r2SCAN+rVV10//rev-vdW-DF2 run on Ir(CH2CHCH2)(CH2CHCH) on the (100) surface of iridium (remark: the same calculation in rev-vdW-DF2 missed its lab check) finished: formation energy (against Ir(s), CH4(g) and H2(g)) = 4.09 eV
r2SCAN+rVV10//rev-vdW-DF2 run on CHCC adsorbed on Rh(100) (remark: the same calculation in rev-vdW-DF2 missed its lab check) finished: formation energy (against CH4(g) and H2(g)) = 4.03 eV
HISS run on interstitial O near the interface of SiO2 on 4H-SiC(11-20), 3.5 Å into the amorphous SiO2 from interface 1, bonded to 1 O + 1 Si at charge +1, bonded to 2 Si at charge -2, Fermi level at the VBM of 4H-SiC, against O2 molecules (remark: one site in one model; not converged with the cell's size; its depth differs with its charge; not checked against measurements) finished: formation energy (charge -2) = 4.30 eV